First-principles data

With HSE06 hybrid DFT, we obtain for Nb4VCrC2N4 (space group Cm) a density of states within about 0.4 eV of the Fermi level of 0.260 states/eV per atom and a highest zone-centre vibration of the computed cell of 700.3 cm⁻¹.
Calculations on monoclinic YZrN2 (space group C2/m) with r2SCAN meta-GGA yield a density of states within about 0.4 eV of the Fermi level of 0.242 states/eV per atom and a highest zone-centre vibration of the computed cell of 541.9 cm⁻¹.
Calculations on tetragonal La6ZnGaIn4 (space group I4/mmm) with r2SCAN meta-GGA yield a density of states within about 0.4 eV of the Fermi level of 0.674 states/eV per atom, a highest zone-centre vibration of the computed cell of 154.2 cm⁻¹ and an energy of mixing from La3ZnIn2 and La3GaIn2 in the P4/mmm structure of -6.538 meV/atom.
Calculations on Ni5PdB6 (space group Cm) with DFT-LDA yield a density of states within about 0.4 eV of the Fermi level of 0.317 states/eV per atom.
Calculations on tetragonal Lu8Si5C (space group I-4) with MS-PBEl yield a density of states within about 0.4 eV of the Fermi level of 0.333 states/eV per atom.
With WC, we obtain for monoclinic SrTaP2O8 (space group C2/m) a density of states within about 0.4 eV of the Fermi level of 0.408 states/eV per atom.
With DFT (PBEsol), we obtain for W5TiN6 (space group P3m1) a density of states within about 0.4 eV of the Fermi level of 0.580 states/eV per atom.
Calculations on trigonal HfNbVN3 (space group P312) with BEEF-vdW yield a density of states within about 0.4 eV of the Fermi level of 0.430 states/eV per atom, a spin polarisation near the Fermi level of -20.45 % and a largest spin moment on one atom of 1.137 μB.